Simulation summary

Formula & Space group & Case & Theory & Calculated VBM–CBM gap [eV] \\
\hline
zirconium diselenide & - & 2D sheet, +1.5% uniaxial strain in its plane, at right angles to a shortest lattice vector & HSE06@PBE & 1.25 \\
WRuO$_5$ & I4mm, no. 107 & on the lattice of SnWO5 & PBEsol & 0.00 \\